ωB97M-V/SMD//B3LYP-D4 gives TaO(OH)2-OTaO(OH)2 in an aqueous medium (starting structure, before any attack on the bond at the dash) a Ta-O Wiberg bond order (bond to the leaving group) of 0.86, an intrinsic atomic orbital charge on the central Ta of 2.02 e, an intrinsic atomic orbital charge on the leaving O of -0.82 e, a HOMO energy of -11.182 eV and a LUMO energy (may be a diffuse state) of 0.544 eV.

ωB97M-V/SMD//B3LYP-D4 predicts that the second reaction intermediate (IM2) in the aqueous-phase Ta–O scission of the Ta2O5 model cluster TaO(OH)2-OTaO(OH)2 by H2SO4 (3 further explicit waters, etchant at 1 mol/L, its parts already together, a path on which the metal first binds the new group; at this point: with the bond whole and a new group other than water on the metal) has a Ta-O Wiberg bond order (bond to the leaving group) of 0.48, an intrinsic atomic orbital charge on the central Ta of 2.01 e and an intrinsic atomic orbital charge on the leaving O of -0.81 e.

ωB97M-V/SMD//B3LYP-D4 gives the first intermediate in the aqueous cleavage of the Ta-O bond of TaO(OH)2-OTaO(OH)2 (a cluster model of Ta2O5) by H2O2 (keeping its O-O bond) (3 further explicit waters, etchant at 1 mol/L, a path on which the metal first binds the new group; at this point: with the bond whole and a new group other than water on the metal) a Ta-O Wiberg bond order (bond to the leaving group) of 1.01, an intrinsic atomic orbital charge on the central Ta of 1.98 e and an intrinsic atomic orbital charge on the leaving O of -0.80 e.

ωB97M-V/SMD//B3LYP-D4 gives the first intermediate in the aqueous cleavage of the Ta-O bond of TaO(OH)2-OTaO(OH)2 (a cluster model of Ta2O5) by acetic acid (3 further explicit waters, etchant at 1 mol/L, a path on which the metal first binds the new group; at this point: with the bond whole and a new group other than water on the metal) a Ta-O Wiberg bond order (bond to the leaving group) of 0.68, an intrinsic atomic orbital charge on the central Ta of 1.99 e and an intrinsic atomic orbital charge on the leaving O of -0.81 e.

ωB97M-V/SMD//B3LYP-D4 predicts that the third transition state in the aqueous cleavage of the Ta-O bond of TaO(OH)2-OTaO(OH)2 (a cluster model of Ta2O5) by H3PO4 (3 further explicit waters, etchant at 1 mol/L, a path on which the metal first binds the new group; at this point: Ta-O breaks) has a Ta-O Wiberg bond order (bond to the leaving group) of 0.06, an intrinsic atomic orbital charge on the central Ta of 1.95 e and an intrinsic atomic orbital charge on the leaving O of -0.78 e.

ωB97M-V/SMD//B3LYP-D4 predicts that the first intermediate in the aqueous cleavage of the Ta-O bond of TaO(OH)2-OTaO(OH)2 (a cluster model of Ta2O5) by HF with H3O⁺ (3 further explicit waters, etchant at 1 mol/L, its parts already together, a path on which the metal first binds the new group; at this point: with the bond whole and a new group other than water on the metal) has a Ta-O Wiberg bond order (bond to the leaving group) of 0.81, an intrinsic atomic orbital charge on the central Ta of 2.04 e, an intrinsic atomic orbital charge on the leaving O of -0.79 e and a Ta-F Wiberg bond order (new bond) of 0.65.

ωB97M-V/SMD//B3LYP-D4 gives the first intermediate in the aqueous cleavage of the Ta-O bond of TaO(OH)2-OTaO(OH)2 (a cluster model of Ta2O5) by NH2OH (by its O) (3 further explicit waters, etchant at 1 mol/L, a path on which the metal first binds the new group; at this point: with the bond whole and a new group other than water on the metal) a Ta-O Wiberg bond order (bond to the leaving group) of 0.91, an intrinsic atomic orbital charge on the central Ta of 1.96 e and an intrinsic atomic orbital charge on the leaving O of -0.83 e.

ωB97M-V/SMD//B3LYP-D4 predicts that the transition state in the aqueous cleavage of the Ta-O bond of TaO(OH)2-OTaO(OH)2 (a cluster model of Ta2O5) by OH⁻ (3 further explicit waters, etchant at 1 mol/L, hydrolysis; at this point: Ta-O breaks) has a Ta-O Wiberg bond order (bond to the leaving group) of 0.05, an intrinsic atomic orbital charge on the central Ta of 1.99 e and an intrinsic atomic orbital charge on the leaving O of -0.87 e.

ωB97M-V/SMD//B3LYP-D4 gives the Ta2O5 model cluster TaO(OH)2-OTaO(OH)2 at the second transition state of its tantalum–oxygen bond scission by NH3 in aqueous medium (3 further explicit waters, etchant at 1 mol/L, a path on which the metal first binds the new group; at this point: Ta-O breaks) a Ta-O Wiberg bond order (bond to the leaving group) of 0.03, an intrinsic atomic orbital charge on the central Ta of 1.92 e and an intrinsic atomic orbital charge on the leaving O of -0.81 e.

ωB97M-V/SMD//B3LYP-D4 predicts that the third intermediate in the aqueous cleavage of the Ta-O bond of TaO(OH)2-OTaO(OH)2 (a cluster model of Ta2O5) by HO2⁻ (keeping its O-O bond) (3 further explicit waters, etchant at 1 mol/L, a path on which the metal first binds the new group; at this point: with the bond whole and a new group other than water on the metal) has a Ta-O Wiberg bond order (bond to the leaving group) of 0.38, an intrinsic atomic orbital charge on the central Ta of 1.94 e and an intrinsic atomic orbital charge on the leaving O of -0.81 e.

ωB97M-V/SMD//B3LYP-D4 gives the first intermediate in the aqueous cleavage of the Ta-O bond of TaO(OH)2-OTaO(OH)2 (a cluster model of Ta2O5) by H2PO4⁻ (3 further explicit waters, etchant at 1 mol/L, a path on which the metal first binds the new group; at this point: with the bond whole and a new group other than water on the metal) a Ta-O Wiberg bond order (bond to the leaving group) of 0.72, an intrinsic atomic orbital charge on the central Ta of 1.98 e and an intrinsic atomic orbital charge on the leaving O of -0.82 e.

ωB97M-V/SMD//B3LYP-D4 gives the Ta2O5 model cluster TaO(OH)2-OTaO(OH)2 at the second transition state of its tantalum–oxygen bond scission by H3PO4 in aqueous medium (3 further explicit waters, etchant at 1 mol/L, a path on which the metal first binds the new group; at this point: 2 H transfers) a Ta-O Wiberg bond order (bond to the leaving group) of 0.55, an intrinsic atomic orbital charge on the central Ta of 1.95 e and an intrinsic atomic orbital charge on the leaving O of -0.83 e.

ωB97M-V/SMD//B3LYP-D4 predicts that the second transition state in the aqueous cleavage of the Ta-O bond of TaO(OH)2-OTaO(OH)2 (a cluster model of Ta2O5) by two HF (3 further explicit waters, etchant at 1 mol/L, its parts already together, a path on which the metal first binds the new group; at this point: Ta-F forms) has a Ta-O Wiberg bond order (bond to the leaving group) of 0.70, an intrinsic atomic orbital charge on the central Ta of 1.98 e, an intrinsic atomic orbital charge on the leaving O of -0.81 e and a Ta-F Wiberg bond order (forming bond) of 0.04.